{"formula": "Ti7NbV16O32", "sg": "#121", "xc": "r2SCAN+U", "magnetic moment [μ_B/atom]": 0.02}
{"formula": "VSCl", "sg": "#59", "xc": "HSE", "calculated minimum vertical gap between the valence and conduction bands [eV]": 1.84}
{"formula": "Ca2TaMoO6", "sg": "#11", "xc": "r2SCAN+U+rVV10", "maximum local moment m_max [Bohr magnetons]": 1.60, "saturation magnetisation μ_0M_s [T]": 0.00, "lowest energy among non-FM spin configurations, referenced to FM [meV per magnetic atom]": -54}
{"formula": "Cu7Ge", "sg": "#225", "xc": "LDA", "G [GPa]": 52, "Young's modulus E [GPa]": 143}